Simulation summary

YMg3As3 [No. 160] | r2SCAN+rVV10 | cell volume per atom: 23.8 Å^3/atom
Sc2H [P-3m1] | DFT-PBE | magnetization M: 0.00 μB/atom